DFT results

Q: What does PW6B95-D3(BJ)//ωB97X-D3(BJ) give for the gas-phase protolysis Co(acac)2 + HI → Co(acac)I + Hacac (Hacac: acetylacetone (enol), acac: acetylacetonate) (remark: the same calculation in ωB97M-V missed its lab check on activation energies; the saddle lies below the separated products)?
A: The ΔH‡(298 K) from separated reactants on the quartet surface is -4.4 kJ/mol.

Task: estimate the r2SCAN result for Ir on Ba's site in rhombohedral BaTiO3 [R3m] (remark: this charge state isn't settled).
Answer: QTAIM charge of the Ir atom with the defect in the +7 charge state 2.18 e

Q: What does r2SCAN on r2SCAN+rVV10 geometries give for a C atom (bonded to H, 2 C and Mg; C-C 1.42 Å, C-Mg 2.31 Å; one of 5 alike) of intact adsorbed MgCp2 on fluorinated m-HfO2(-111) slab with 18.3 F atoms per nm² of surface (coverage 0.76 per nm²) (remark: the surface is metastable, as it has a lower form; partly dissociated, with a bond stretched by over 18%; a bond of the surface opens)?
A: The C Bader charge (ground state) is -0.25 e, the Bader charge on core-ionised C, counting the hole's positive charge is -1.30 e, the increase in the adsorbate's Bader electron population with the core hole (an overestimate of the charge transfer) is 0.09 and the difference between the highest and lowest initial-state C 1s shifts of like atoms is 0.14 eV.

Q: What does HISS give for an N vacancy near the interface of HfO2 on GaN(0001) (0.9 Å into the GaN from interface 2, the N face, (000-1), of GaN against HfO2, at a site bonded to 3 Ga + 1 Hf) (remark: one site in one model; shallow levels aren't counted; the defect moves or rebonds away from this site; includes a wider rearrangement of the stack)?
A: The most stable defect charge state with the Fermi energy at the valence-band maximum of GaN is 3 e and the thermodynamically stable charge state at EF = E_CBM in GaN is -1 e.

Task: estimate the r2SCAN result for oxygen interstitial in low-density a-InGaZnO4 with a density of 4.75 g cm⁻³ (charge -1, with O bonded to Ga at 2.02 Å, Zn at 2.07 Å, Zn at 2.09 Å, In at 2.35 Å) (remark: a learned potential made the glass).
Answer: net Bader charge of that oxygen atom -1.10 e

Task: estimate the HSE06 ΔSCF result for an added Al atom (bonded to 3 N at 1.84 to 1.91 Å; 2.1 Å into the amorphous Si3N4 from the interface) at a Si dangling bond (backed by three N) with Al in place of the Si (charge -1; spin moment 1 μB; 2.1 Å into the amorphous Si3N4 from the interface) in a stack of SiO2 on Si3N4 (remark: atoms' shifts narrowly missed their lab check; one small model of the interface; the mean of any spin-split line).
Answer: Al 2p core level to amorphous Si3N4 VBM energy separation (calibrated to one measured peak) 70.96 eV

Task: estimate the harmonic transition-state theory on RPBE//rev-vdW-DF2 result for the reaction H2* → 2 H* on Si-terminated C54-TiSi2(111) precovered with 10.3 Cl per nm² (1.36 nm² cell) (remark: the layer has a lower arrangement that the search missed; the barrier may be far too high, as the path may not begin at the reactant's lowest pose; the surface itself rearranges; counts from the reactant's rearranged layer; the top may be too high, as its layer is in a higher form than the reactant's; may include a further rebuilding of the surface).
Answer: base-10 logarithm of the reaction probability per incident gas molecule at 300 °C, if not blocked by the layer -7.9

Task: estimate the LAK on r2SCAN geometries result for an O atom (bonded to 1 In and 2 Ga; 2.93 Å from the defect) at an O vacancy holding two H (charge +2; as one H on metal and a hydroxyl; the missing O was bonded to 4 In; nearest metals In at 2.1 Å, In at 2.2 Å, In at 2.5 Å, In at 2.6 Å and Ga at 3.6 Å) in amorphous In-Ga oxide (In:Ga = 2:1) (remark: such values missed their lab check; a learned potential made the glass).
Answer: ¹⁷O quadrupolar coupling constant C_Q 5.36 MHz

Task: estimate the ωB97M-V//ωB97X-D3(BJ) result for the gas-phase dissociative electron attachment e⁻ + LaCl3(PMe3) → LaCl3⁻ + PMe3 (remark: not checked against measurements).
Answer: thermodynamic threshold energy at 0 K -0.13 eV

Task: estimate the rev-vdW-DF2 result for an ordered monolayer of the aminosilane C14H16F17NSi (O-H* + R-SiMe2(NMe2) → O-SiMe2R* + HNMe2, R = 1H,1H,2H,2H-perfluorodecyl) on hydroxyl-terminated α-Al2O3(1-102) (4.1 terminal + 4.1 bridging OH per nm²) (2.05 molecules per nm², 1 per cell).
Answer: number of gauche torsions along the tails, Ng 0 per cell, average number of molecule–surface bonds 1 per molecule and Si–O adsorption bond length (Si of the molecule, O of the surface) 1.65 Å

Task: estimate the rev-vdW-DF2//r2SCAN+rVV10 result for the etch step (*Si)SiF3 + Br(g) → *Si• + SiBrF3(g) (Br• breaking the last Si-Si back bond; once the site has reacted with 2 F2) on Si(100)-(2×1):F with one F on each dimer atom (1.18 nm² cell) (remark: r2SCAN+rVV10 missed its lab check on barriers; a barrierless path may exist; semilocal DFT tends to lower or remove radicals' barriers).
Answer: intrinsic barrier from the adsorbed state 0.20 eV

Task: estimate the LDA result for (V, Li) co-doped rutile TiO2 with 3 V and 1 Li on Ti sites in 16 formula units (lowest arrangement found, stress-free, space group Cm, the ideal rutile cell's axes a ≤ b) (remark: not checked against measurements; functionals disagree on whether it's polar; undoped rutile TiO2 comes out much too soft; includes local shifts around the defects).
Answer: average Ti polar off-centering along a 0.002 Å, site-averaged Ti polar displacement δb 0.002 Å and average c-axis polar displacement of titanium atoms 0.033 Å